First-principles data

TaCo2Al (Fm-3m), +0.5% biaxial strain in the (001) plane
functional: r²SCAN
net magnetic moment μ: 0.50 μB per atom
experiment: unstrained TaCo2Al (L2_1, Fm-3m): saturation moment per atom 0.375 μB